HSE06-D3(BJ)//r²SCAN+rVV10 gives the reaction O-Cu(dmap)* + H2 → O-CuH* + Hdmap (co-reactant's ligand exchange; following O-H* + Cu(dmap)2 → O-Cu(dmap)* + Hdmap; the grafted Cu is bonded to one O and one OH of the surface; dmap = 1-dimethylamino-2-propoxo) on alpha-cristobalite SiO2 (101) surface, single silanol coverage 4.9 /nm² (1.63 nm² supercell) (remark: not checked against measurements; the reference surface relaxed to a lower form) a reactant adsorption energy (negative if bound) of -0.07 eV, a reaction energy from separated reactants to separated products of 1.84 eV, an E_rxn with the gaseous product still adsorbed, relative to the separated reactants of 0.30 eV and a desorption energy E_des (gaseous product) of 1.54 eV.